## ThCN [C2/m, No. 12], biaxially strained by -2% in the (100) plane
DFT (PBEsol) results
volume: 16.1 Å³/atom

## ordered Sn$_{0.5}$Ge$_{0.5}$Se$_{0.25}$S$_{0.5}$Te$_{0.25}$ [P1, No. 1]
DFT (PBEsol) results
density: 5.600 g/cm³
mean distance to the nearest neighbour: 2.584 Å
lattice constant a: 6.026 Å
lattice constant b: 6.029 Å
lattice constant c: 11.47 Å

## HfZr$_{2}$V$_{2}$N$_{5}$ [R-3m, No. 166]
PET-MAD-S 1.6 (machine-learned potential) results
remark: without LO-TO splitting
highest zone-center phonon: 615 cm-1

## TaNb$_{3}$CO$_{3}$ [R3m, No. 160]
MACE-MPA-0 (machine-learned potential) results
bulk modulus: 265 GPa

## ScAl3N4 [Pm-3m]
DFT (PBE) results
volume: 9.4 Å³/atom

## manganese arsenide [P6$_{3}$/mmc, No. 194], P63/mmc symmetry prior to optimization
MS2 results
density of states within about 0.2 eV of the Fermi level: 0.548 states/eV per atom
mean Fermi velocity: 4.291 10⁵ m/s
spin polarisation near the Fermi level: -38.37 %
largest spin moment on one atom: 2.840 μB
experimental value: ordered moment = 3.5 μB (NiAs type, powder, for Mn, 130 K, magnetic form factor extrapolated to zero scattering vector, neutron diffraction)

## W$_{2}$MoS$_{3}$Se$_{3}$ [Cm, No. 8], biaxially strained by -0.75% in the (001) plane
GFN1-xTB (tight binding) results
energy relative to the unstrained cell: 1.290 meV/atom
mean in-plane stress, positive in tension: -1.548 GPa

## corundum-type indium sesquioxide
HSE06@PBE results
calculated smallest direct gap: 2.641 eV
experimental value: In2O3 (bixbyite, Ia-3): band gap = 2.9 eV

## Fe$_{3}$Ni$_{2}$ [C2/m, No. 12], biaxially strained by -2.4% in the (100) plane
EAM (force field) results
volume: 10.8 Å³/atom

## ordered ZnS$_{0.5}$Se$_{0.5}$ [P-4m2, No. 115], biaxially strained by +1% in the (001) plane
DFT (PBE) results
electron effective mass: 0.13 m_e

## Ni$_{3}$Al$_{4}$ [C2/m, No. 12], uniaxial strain ε = -1% along [010]
DFT (LDA) results
density of states within about 0.2 eV of the Fermi level: 0.478 states/eV per atom
energy relative to the unstrained cell: 0.417 meV/atom
uniaxial stress, positive in tension: -0.919 GPa

## ordered Ba$_{0.5}$Sr$_{0.5}$Hf$_{0.5}$Zr$_{0.5}$O$_{3}$ [P4$_{2}$/mmc, No. 131]
DFT (r2SCAN) results
remark: doubtful: it includes the strain energy of another functional's geometry
formation energy: -3.60 eV/atom

## Cu$_{3}$In [P-3m1, No. 164]
WC results
volume: 14.3 Å³/atom

## ordered Sn$_{0.25}$Ge$_{0.5}$Si$_{0.25}$O$_{2}$ [Pm, No. 6], under uniaxial strain of -4.5% in the [010] direction, other dimensions fixed
DFT (PBEsol) results
hole mass (harmonic mean over directions): 1.332 m_e
uniaxial stress, positive in tension: -26.28 GPa

## beta-magnesium arsenide
DFT (r2SCAN) results
lowest optical phonon at the zone centre (negative if imaginary): 112.8 cm⁻¹

## ZrTaC$_{2}$ [R-3m, No. 166]
DFT (PBE) results
remark: doubtful: it includes the strain energy of another functional's geometry
formation energy: -0.85 eV/atom

## LiBaGaF$_{6}$ [P-31c, No. 163], uniaxial strain ε = +1% along [0001]
PBE+D3 results
calculated smallest direct gap: 6.168 eV

## RuIr2NbO8 [Cmm2], +1.6% uniaxial strain along [001]
MACE-MPA-0 (machine-learned potential) results
volume: 11.4 Å³/atom

## TiCoSi [P-62m], -3% uniaxial strain along [1-100], other dimensions held
DFT (PBE) results
mean distance to the nearest neighbour: 2.377 Å
shortest distance from Ti to its first shell of neighbours: 2.539 Å
longest distance from Ti to its first shell of neighbours: 3.079 Å

## RuCuAl4 [I422]
DFT (LDA) results
remark: doubtful: it includes the strain energy of another functional's geometry
formation energy: -0.33 eV/atom

## berlinite AlPO4 [P3221]
DFT (r2SCAN) results
electron effective mass: 0.51 m_e

## ordered W$_{0.5}$Mo$_{0.5}$N [P-3m1, No. 164]
DFT (PBEsol) results
lowest optical phonon at the zone centre (negative if imaginary): 141.7 cm⁻¹

## Sr$_{2}$HfSnO$_{6}$ [I4/m, No. 87], uniaxial strain ε = +2% along [110]
SevenNet-0+D3(BJ) (machine-learned potential) results
remark: without LO-TO splitting
highest zone-center phonon: 767 cm-1

## tin(IV) sulfide, ultrathin sheet, uniaxial strain of -0.8% parallel to the shortest primitive vector
HSE06@PBE results
calculated smallest direct gap: 2.631 eV

## Hf$_{2}$N$_{2}$S [P6$_{3}$/mmc, No. 194]
DFT (PBEsol) results
elastic constant C13: 107.9 GPa
elastic constant C33: 284.8 GPa
elastic constant C44: 87.30 GPa
Poisson's ratio (Hill average): 0.309
longitudinal speed of sound in a polycrystal: 5.397 km/s
transverse speed of sound in a polycrystal: 2.835 km/s

## tantalum(V) oxide [C2/m, No. 12]
SevenNet-0 (machine-learned potential) results
remark: doubtful: it relaxed to a cell whose proportions differ from the given one's by over 8%
formation energy: -2.78 eV/atom
experimental value: Ta2O5 (β, orthorhombic): formation enthalpy = -2047.3 kJ/mol

## ice XI (water)
MACE-MPA-0+D3(BJ) (machine-learned potential) results
formation energy: -1.26 eV/atom
experimental value: H2O (ice, P63/mmc): formation enthalpy = -292.72 kJ/mol (298 K)

## GaAl$_{2}$N$_{3}$ [P3m1, No. 156], biaxially strained by +2% in the (11-20) plane
DFT (PBEsol) results
static dielectric constant: 9.4

## W2TaS5Se, sheet
DFT (PBE) results
density of states within about 0.2 eV of the Fermi level: 0.338 states/eV per atom

## trigonal tellurium
DFT (PBE) results
bulk modulus: 20 GPa
experimental value: bulk modulus = 22 GPa (trigonal)

## Ca3In2 [P4/mbm]
DFT (PBE) results
bulk modulus: 30 GPa

## NbMoN2 [P-3m1]
DFT (PBEsol) results
density of states within about 0.2 eV of the Fermi level: 0.393 states/eV per atom
mean Fermi velocity: 6.106 10⁵ m/s
shear modulus (Hill average): 224.0 GPa
Young's modulus (Hill average): 555.4 GPa
elastic constant C11: 560.0 GPa
elastic constant C12: 234.9 GPa